Q: What does PET-OMat-S (machine-learned potential) give for a Ta_Ti center (next to 12 Ti) in Ti4Zn in No. 139 (substituted fraction x = 1/20)?
A: The ΔE_sub is 0.2 eV.

Task: estimate the DFT (r2SCAN) result for Mg3IrAu2(110) surface in No. 123 (slab thickness = 4.4 Å).
Answer: mean NN distance 2.641 Å, vertical distance between the film's topmost and bottommost nuclei 2.827 Å and minimum atomic pair distance r_min 2.417 Å